DFT results

## aqueous conversion of [Cu(NH3)3(H2O)3]³⁺ (octahedral, singlet) to [Cu(NH3)3(H2O)2]³⁺ (square pyramidal, singlet), balanced with H2O(l)
PBE0-D3(BJ)/SMD//B3LYP-D4 with no outer waters results
remark: not checked against measurements
ΔG⦵ at 25 °C: 4.6 kJ mol⁻¹